PdNa2Cl5 in C2/m, no. 12 by r2SCAN+rVV10 -> volume 25 Å³/atom
SnIrSc in Pnma, no. 62 by r2SCAN+rVV10 -> volume 19 Å³/atom